| Compound | Symmetry | Method | Plasma energy [eV] | Root mean square Fermi speed [×10⁶ m/s] | Coupling weighted logarithmic mean phonon energy [meV] | Coupling weighted root mean square phonon energy [meV] | Lambda times mean square phonon energy [meV²] | Phonon energy below which half of lambda lies [meV] |
|---|---|---|---|---|---|---|---|---|
| Li2AgSn2 | I4_1/amd | PBEsol with spin–orbit coupling | 4.3 | 0.78 | 12 | 19 | 110 | 15 |